{"compound": "monoclinic La₃Au₄Ge₄", "space_group": "C2/m, #12", "method": "r²SCAN", "unscreened plasma energy of free electrons [eV]": 2.91, "least unscreened plasma energy over polarisations [eV]": 2.10, "lowest plasmon [eV]": 12.89, "sunlight absorbed by an opaque piece [%]": 49, "daylight through a 10 nm film [%]": 28, "width of hyperbolic range [eV]": 0.00}
{"compound": "tetragonal Zr₂MoZn", "space_group": "P4/mmm, #123", "method": "r²SCAN", "unscreened plasma energy of free electrons [eV]": 4.85, "least unscreened plasma energy over polarisations [eV]": 4.21, "lowest plasmon [eV]": 17.35, "sunlight absorbed by an opaque piece [%]": 43, "daylight through a 10 nm film [%]": 24, "width of hyperbolic range [eV]": 0.00}
{"compound": "cubic Sc₆Al₂C", "space_group": "Fm3̄m, #225", "method": "r²SCAN", "unscreened plasma energy of free electrons [eV]": 2.47, "lowest plasmon [eV]": 13.30, "plasmonic quality −ε1/ε2 at 633 nm": 0.17, "sunlight absorbed by an opaque piece [%]": 49, "daylight through a 10 nm film [%]": 32, "mean interband ε2 from 800 to 2500 nm": 27}
{"compound": "hexagonal CaHg₃", "space_group": "P6₃/mmc, #194", "method": "r²SCAN", "unscreened plasma energy of free electrons [eV]": 5.96, "least unscreened plasma energy over polarisations [eV]": 5.76, "lowest plasmon [eV]": 6.75, "plasmonic quality −ε1/ε2 at 633 nm": 0.41, "sunlight absorbed by an opaque piece [%]": 26, "daylight through a 10 nm film [%]": 24}